rMGGAC run on gallium tantalum oxide GaTaO4 (Cmmm) finished: electron effective mass = 0.74 electron masses
DFT (LDA) run on CdCs2Cl3I (I4mm) finished: electron effective mass = 0.45 electron masses
TASK run on TlK2InCl4 (P2/m) (remark: doubtful) finished: electron effective mass = 1.16 electron masses
r2SCAN+SOC run on titanium ruthenium phosphide Ti2Ru3P2 (R3m) finished: electron effective mass = 0.74 electron masses
HISS+SOC run on AlYOSe2 (P4/nmm) (remark: doubtful) finished: electron effective mass = 0.82 electron masses
WC run on Mg2PbSnS4 (P2/m) (remark: doubtful) finished: electron effective mass = 0.30 electron masses
DFT-PBEsol run on Cd2BeSeTe2 (Imm2) finished: electron effective mass = 0.10 electron masses
DFT (LDA) run on PbB2Se3S (C2) finished: electron effective mass = 0.30 electron masses
DFT (r2SCAN) run on cadmium lead selenide CdPb2Se3 (P-3m1) finished: electron effective mass = 0.23 electron masses
DFT-PBEsol run on ZnPb3SSe3 (Amm2) (remark: doubtful: the gap is so narrow that the bands may be inverted) finished: electron effective mass = 0.17 electron masses
r2SCAN+rVV10 run on Sn2PtS2Se4 (P3m1) finished: electron effective mass = 0.39 electron masses
DFT-PBEsol run on calcium cadmium zinc selenide CaCdZn5Se7 (R3m) finished: electron effective mass = 0.11 electron masses
DFT (r2SCAN) run on barium strontium cadmium arsenide BaSrCdAs2 (Cmc21) finished: electron effective mass = 0.15 electron masses
DFT (LDA) run on Sc2CdO4 (R3m) finished: electron effective mass = 0.46 electron masses
HSE12s run on Pb2SSe (C2/m) (remark: doubtful) finished: electron effective mass = 0.15 electron masses
DFT-PBEsol run on RhAgKRbH6 (P3m1) finished: electron effective mass = 0.69 electron masses